Formula & Case & Theory & Remark & Gibbs free energy at 25 °C of the upper point relative to the lower point (points taken from the ωB97M-V barrier) [kJ mol⁻¹] \\
\hline
HO2⁻ cleavage of the Si–N bond in Si(NH2)(OH)2–NH2 (Si3N4 cluster model) in aqueous solution, without O–O bond scission & 3 further explicit waters, etchant at 1 mol/L, associative path & B3LYP-D4/C-PCM & this method missed its lab check; ωB97M-V's Si-N barriers are far below those from measured etch rates & 44.2 \\
cleavage of the Hf–O bond by aqueous F⁻ in the Hf(OH)3-OHf(OH)3 cluster model of HfO2 & 3 further explicit waters, etchant at 1 mol/L, a path on which the metal first binds the new group & B3LYP-D4/C-PCM & this method missed its lab check; the metal has fewer neighbors than in many solids, so may react far more easily than its film; the metal may hold too few waters; ωB97M-V's barriers on metals are below measured ones; forms with a further bridge, which can be much lower, were left out & 49.8 \\
the aqueous cleavage of the Si-O bond of Si(OH)2F-OSiH3 (a cluster model of SiO2) by F⁻ & 4 further explicit waters, etchant at 1 mol/L, associative path & B3LYP-D4/C-PCM & this method missed its lab check & 51.0 \\
oxidation of the Ge-H bond in the SiGe cluster model Ge(GeH3)(SiH3)2-H by aqueous peracetic acid & 3 further explicit waters, etchant at 1 mol/L, one-step oxidation & B3LYP-D4/C-PCM & this method missed its lab check; B3LYP-D4 and ωB97M-V disagree, so the saddle may be misplaced; ωB97M-V's barriers for Ge and SiGe are far above those from measured etch rates & 82.5 \\
the aqueous cleavage of the In-O bond of In(OH)2(H2O)-OIn(OH)2(H2O) (a cluster model of In2O3) by water (helped by NH3) & 3 further explicit waters, etchant at 1 mol/L, hydrolysis & B3LYP-D4/C-PCM & this method missed its lab check; rough, as its top isn't a saddle; the metal has fewer neighbors than in many solids, so may react far more easily than its film; the metal may hold too few waters; ωB97M-V's barriers on metals are below measured ones; forms with a further bridge, which can be much lower, were left out & 21.3 \\
cleavage of the Ga–N bond by aqueous F⁻ in the Ga(NH2)2(NH3)-NHGa(NH2)2(NH3) cluster model of GaN & 3 further explicit waters, etchant at 1 mol/L, a path on which the metal first binds the new group & B3LYP-D4/C-PCM & this method missed its lab check; the metal has fewer neighbors than in many solids, so may react far more easily than its film; the metal may hold too few waters; ωB97M-V's barriers on metals are below measured ones; forms with a further bridge, which can be much lower, were left out & 60.4 \\
Si–Ge bond cleavage in Si(GeH3)2(OH)-GeH3 (SiGe cluster model) by OH⁻ and N(CH3)4⁺ in aqueous solution & 3 further explicit waters, etchant at 1 mol/L, its parts already together, associative path & B3LYP-D4/C-PCM & this method missed its lab check; ωB97M-V's barriers for Ge and SiGe are far above those from measured etch rates & 65.0 \\
HO2⁻ cleavage of the Si–N bond in Si(NH2)F2–N(SiH3)2 (Si3N4 cluster model) in aqueous solution, without O–O bond scission & 3 further explicit waters, etchant at 1 mol/L, associative path & B3LYP-D4/C-PCM & this method missed its lab check; probably overstates the barrier, as another protonated group would leave first; ωB97M-V's Si-N barriers are far below those from measured etch rates & 45.1 \\
the aqueous cleavage of the Si-N bond of Si(NH2)2(OH)-NH2 (a cluster model of silicon nitride) by F⁻ with NH4⁺ & 3 further explicit waters, etchant at 1 mol/L, its parts already together, associative path & B3LYP-D4/C-PCM & this method missed its lab check; ωB97M-V's Si-N barriers are far below those from measured etch rates & 42.7 \\
aqueous Si-N bond scission in Si(NH2)F2-NHSiH3 (a cluster representing silicon nitride) by H3PO4 in the presence of H3O⁺ & 3 further explicit waters, etchant at 1 mol/L, its parts already together, associative path & B3LYP-D4/C-PCM & this method missed its lab check; probably overstates the barrier, as another protonated group would leave first; ωB97M-V's Si-N barriers are far below those from measured etch rates & 51.5 \\
tin-oxo resist model compound Sn(CH3)2(OH)-OSn(OH)2CH3 undergoing Sn–O cleavage by H3PO4 in aqueous medium & 3 further explicit waters, etchant at 1 mol/L, a path on which the metal first binds the new group & B3LYP-D4/C-PCM & this method missed its lab check; rough, as its top isn't a saddle; the metal has fewer neighbors than in many solids, so may react far more easily than its film; the metal may hold too few waters; ωB97M-V's barriers on metals are below measured ones; forms with a further bridge, which can be much lower, were left out & 30.1 \\
the aqueous cleavage of the Si-N bond of Si(NH2)3-N(CH3)SiH3 (a cluster model of SiCN) by water & 3 further explicit waters, in pure water, associative path & B3LYP-D4/C-PCM & this method missed its lab check; ωB97M-V's Si-N barriers are far below those from measured etch rates & 80.6 \\
Si–N bond cleavage in Si(NHSiH3)(NH2)2-NH2 (a silicon nitride cluster model) by HF2⁻ with NH4⁺ in aqueous solution & 3 further explicit waters, etchant at 1 mol/L, its parts already together, associative path & B3LYP-D4/C-PCM & this method missed its lab check; ωB97M-V's Si-N barriers are far below those from measured etch rates & 22.2 \\
attack of OH⁻ on Si(CH2CH2CF3)(CH3)2-OSiH3 (a cluster representing a silylated oxide or low-κ dielectric film) that breaks the Si–O bond in water & 3 further explicit waters, etchant at 1 mol/L, associative path & B3LYP-D4/C-PCM & this method missed its lab check & 82.6 \\
Si–N bond cleavage in the silicon nitride cluster model Si(NH2)2(OH)-NH2 by HF with HCl in aqueous solution & 3 further explicit waters, etchant at 1 mol/L, its parts already together, associative path & B3LYP-D4/C-PCM & this method missed its lab check; ωB97M-V's Si-N barriers are far below those from measured etch rates & 33.4 \\
Si–O bond cleavage in the low-k organosilicate cluster model Si(CH3)2(OH)–OSiH3 by F⁻ with NH4⁺ in aqueous solution & 3 further explicit waters, etchant at 1 mol/L, its parts already together, associative path & B3LYP-D4/C-PCM & this method missed its lab check & 86.0 \\